Simulation summary

According to r2SCAN shifted to the HSE06 gap, Na2Al2O(BO3)2 (P-31c) has a threshold energy for direct absorption of 1 per micrometer of 6.87 eV, a computed energy difference ΔE (absorption onset minus band gap) of 0.77 eV, a threshold energy for direct absorption of 10 per micrometer of 7.75 eV, a direct-transition absorption coefficient α(589 nm) of 0.00 per μm and an ideal solar cell efficiency η (thickness L = 0.5 μm, direct absorption) of 0.0 %. According to r2SCAN shifted to the HSE06 gap, K3VO(CO3)(O2)2 (Cm) has a threshold energy for direct absorption of 1 per micrometer of 4.25 eV, a computed energy difference ΔE (absorption onset minus band gap) of 0.07 eV, a threshold energy for direct absorption of 10 per micrometer of 4.54 eV, a direct-transition absorption coefficient α(589 nm) of 0.00 per μm and an ideal solar cell efficiency η (thickness L = 0.5 μm, direct absorption) of 0.0 %. At the r2SCAN shifted to the HSE06 gap level, forsterite (Mg2SiO4) (Pnma) shows a threshold energy for direct absorption of 1 per micrometer of 7.20 eV, a computed energy difference ΔE (absorption onset minus band gap) of 0.51 eV, a threshold energy for direct absorption of 10 per micrometer of 7.85 eV, a direct-transition absorption coefficient α(589 nm) of 0.00 per μm and an ideal solar cell efficiency η (thickness L = 0.5 μm, direct absorption) of 0.0 %. At the r2SCAN+U shifted to the HSE06 gap level, Ca2FeSbO6 (P21/c) shows a threshold energy for direct absorption of 1 per micrometer of 3.86 eV, a computed energy difference ΔE (absorption onset minus band gap) of 0.36 eV, a threshold energy for direct absorption of 10 per micrometer of 4.07 eV, a direct-transition absorption coefficient α(589 nm) of 0.00 per μm and an ideal solar cell efficiency η (thickness L = 0.5 μm, direct absorption) of 0.2 %. According to r2SCAN+rVV10 shifted to the HSE06 gap, C28H36S2 (P-1) has a threshold energy for direct absorption of 1 per micrometer of 3.58 eV, a computed energy difference ΔE (absorption onset minus band gap) of 0.12 eV, a threshold energy for direct absorption of 10 per micrometer of 3.67 eV, a direct-transition absorption coefficient α(589 nm) of 0.00 per μm and an ideal solar cell efficiency η (thickness L = 0.5 μm, direct absorption) of 0.9 %. At the r2SCAN+rVV10 shifted to the HSE06 gap level, C16H18O2 (C2/c) shows a threshold energy for direct absorption of 1 per micrometer of 4.57 eV, a computed energy difference ΔE (absorption onset minus band gap) of 0.03 eV, a threshold energy for direct absorption of 10 per micrometer of 4.72 eV, a direct-transition absorption coefficient α(589 nm) of 0.00 per μm and an ideal solar cell efficiency η (thickness L = 0.5 μm, direct absorption) of 0.0 %. At the r2SCAN+rVV10 shifted to the HSE06 gap level, K4P2S6 (P2_1/c) shows a threshold energy for direct absorption of 1 per micrometer of 4.27 eV, a computed energy difference ΔE (absorption onset minus band gap) of 0.16 eV, a threshold energy for direct absorption of 10 per micrometer of 4.63 eV, a direct-transition absorption coefficient α(589 nm) of 0.00 per μm and an ideal solar cell efficiency η (thickness L = 0.5 μm, direct absorption) of 0.0 %. At the r2SCAN+rVV10 shifted to the HSE06 gap level, LiInPaCl6 (P-31c) shows a threshold energy for direct absorption of 1 per micrometer of 4.63 eV, a computed energy difference ΔE (absorption onset minus band gap) of 1.28 eV, a threshold energy for direct absorption of 10 per micrometer of 5.00 eV, a direct-transition absorption coefficient α(589 nm) of 0.00 per μm and an ideal solar cell efficiency η (thickness L = 0.5 μm, direct absorption) of 0.4 %. At the r2SCAN shifted to the HSE06 gap level, CaPbGa4O8 (Imm2) shows a threshold energy for direct absorption of 1 per micrometer of 4.80 eV, a computed energy difference ΔE (absorption onset minus band gap) of 0.00 eV, a threshold energy for direct absorption of 10 per micrometer of 5.01 eV, a direct-transition absorption coefficient α(589 nm) of 0.00 per μm and an ideal solar cell efficiency η (thickness L = 0.5 μm, direct absorption) of 0.0 %. According to r2SCAN+rVV10 shifted to the HSE06 gap, C2H2BrN3 (Pbca) has a threshold energy for direct absorption of 1 per micrometer of 5.94 eV, a computed energy difference ΔE (absorption onset minus band gap) of 0.04 eV, a threshold energy for direct absorption of 10 per micrometer of 6.14 eV, a direct-transition absorption coefficient α(589 nm) of 0.00 per μm and an ideal solar cell efficiency η (thickness L = 0.5 μm, direct absorption) of 0.0 %. According to r2SCAN+rVV10 shifted to the HSE06 gap, ScIBr2 (C2/m) has a threshold energy for direct absorption of 1 per micrometer of 3.78 eV, a computed energy difference ΔE (absorption onset minus band gap) of 0.27 eV, a threshold energy for direct absorption of 10 per micrometer of 3.83 eV, a direct-transition absorption coefficient α(589 nm) of 0.00 per μm and an ideal solar cell efficiency η (thickness L = 0.5 μm, direct absorption) of 0.3 %. At the r2SCAN shifted to the HSE06 gap level, GdCuO2 (R-3m) shows a threshold energy for direct absorption of 1 per micrometer of 3.99 eV, a computed energy difference ΔE (absorption onset minus band gap) of 0.10 eV, a threshold energy for direct absorption of 10 per micrometer of 4.05 eV, a direct-transition absorption coefficient α(589 nm) of 0.00 per μm and an ideal solar cell efficiency η (thickness L = 0.5 μm, direct absorption) of 0.0 %. At the r2SCAN+U shifted to the HSE06 gap level, Mn3SiO4F2 (Pnma) shows a threshold energy for direct absorption of 1 per micrometer of 5.05 eV, a computed energy difference ΔE (absorption onset minus band gap) of 0.99 eV, a threshold energy for direct absorption of 10 per micrometer of 6.25 eV, a direct-transition absorption coefficient α(589 nm) of 0.00 per μm and an ideal solar cell efficiency η (thickness L = 0.5 μm, direct absorption) of 0.0 %. According to r2SCAN+rVV10 shifted to the HSE06 gap, AcIBrF (R3m) has a threshold energy for direct absorption of 1 per micrometer of 4.59 eV, a computed energy difference ΔE (absorption onset minus band gap) of 0.05 eV, a threshold energy for direct absorption of 10 per micrometer of 5.63 eV, a direct-transition absorption coefficient α(589 nm) of 0.00 per μm and an ideal solar cell efficiency η (thickness L = 0.5 μm, direct absorption) of 0.0 %. According to r2SCAN+U shifted to the HSE06 gap, Na2Mn3Cl8 (R-3m) has a threshold energy for direct absorption of 1 per micrometer of 5.89 eV, a computed energy difference ΔE (absorption onset minus band gap) of 0.92 eV, a threshold energy for direct absorption of 10 per micrometer of 6.65 eV, a direct-transition absorption coefficient α(589 nm) of 0.00 per μm and an ideal solar cell efficiency η (thickness L = 0.5 μm, direct absorption) of 0.0 %. At the r2SCAN shifted to the HSE06 gap level, K3Al4(PO4)2F9 (P2_1/m) shows a threshold energy for direct absorption of 1 per micrometer of 9.04 eV, a computed energy difference ΔE (absorption onset minus band gap) of 1.49 eV, a threshold energy for direct absorption of 10 per micrometer of 9.77 eV, a direct-transition absorption coefficient α(589 nm) of 0.00 per μm and an ideal solar cell efficiency η (thickness L = 0.5 μm, direct absorption) of 0.0 %.